Calculated properties

We ran DFT-PBEsol on AlMnSi (P4/nmm) and found that its bulk modulus is 151 GPa.